Computed values

| Compound | Space group | Functional | Remark | Lowest optical phonon at the zone centre (negative if imaginary) [cm⁻¹] |
|---|---|---|---|---|
| orthorhombic Co2Fe3NiPt4 | Pmm2 | PBEsol | - | 45.45 |
| Fe4Rh5Cu | P4/mmm | PET-OMat-S (machine-learned potential) | - | 71.42 |
| monoclinic Hf2S8TaZr | C2/m | rVV10 | - | 57.49 |
| MnCoPtGa | F-43m | PBEsol | - | 173.7 |
| Sc5Ru4Pt | P4/mmm | PET-OMat-S (machine-learned potential) | - | 44.89 |
| tetragonal PdRh2Sn | I4/mmm | PET-OMAD-S (machine-learned potential) | - | 142.5 |
| rhombohedral ordered Hg0.75Zn0.25Se0.5Te0.5 | R3m | Stillinger-Weber (force field) | - | 29.27 |
| tetragonal Ba4PSn | P4/mmm | PBEsol | - | 35.85 |
| Ti4InSnC2 | P-6m2 | PET-MAD-S 1.6 (machine-learned potential) | - | 64.48 |
| orthorhombic Ag2S4SnTi | Pmn21 | PET-OMat-S (machine-learned potential) | - | 27.79 |
| cubic F6ReSr | Fm-3m | PBEsol | - | 14.17 |
| monoclinic ordered HgSe0.2Te0.8 | Cm | PBEsol | doubtful: it relaxed to a cell whose proportions differ from the given one's by over 8% | 16.01 |
| rhombohedral Ca4S3 | R-3m | PET-OMat-S (machine-learned potential) | - | 77.20 |
| cubic CMg2Rh6 | Fm-3m | PET-OMat-S (machine-learned potential) | - | 104.4 |
| RuCo5Al6 | Cmmm | PBEsol | - | 155.5 |
| orthorhombic Mo2RhTa3 | Cmmm | PET-OMAD-S (machine-learned potential) | - | 101.6 |
| hexagonal Ba2CuZn | P63/mmc | WC | - | 25.06 |
| monoclinic Sb2Sc3Te | C2/m | PET-MAD-S 1.6 (machine-learned potential) | - | 58.41 |
| orthorhombic BiSc5 | Cmmm | PBEsol | - | 89.26 |
| Ta2W3 | P4/mmm | PBEsol | - | 48.77 |
| orthorhombic PtTa8 | Fmmm | PET-MAD-S 1.6 (machine-learned potential) | - | 70.54 |
| monoclinic At4MgSn | C2/m | rVV10 | - | 32.09 |
| hexagonal Al3CuTi2 | P63/mmc | PET-OMat-S (machine-learned potential) | - | 105.8 |
| hexagonal Co2Mo | P63/mmc | PBEsol | - | 71.54 |
| trigonal BaGa2MgZn2 | P-3m1 | SevenNet-0 (machine-learned potential) | - | 48.74 |
| monoclinic Pd5Pt | C2/m | MACE-MPA-0 (machine-learned potential) | - | 92.75 |
| Mg3Zn2 | Immm | PET-OMat-S (machine-learned potential) | - | 73.17 |
| Sc4FeGa3 | P4/mmm | MACE-MPA-0 (machine-learned potential) | - | 67.71 |
| alpha-lithium iridate | C2/m | SevenNet-l3i5 (machine-learned potential) | - | 95.21 |
| tetragonal Cs2HgSnTe4 | I-42m | PBEsol | - | 26.70 |
| BaCrO4 | Cmcm | PET-MAD-S 1.6 (machine-learned potential) | - | 17.96 |
| trigonal CHfZr | P3m1 | SevenNet-l3i5 (machine-learned potential) | - | 131.8 |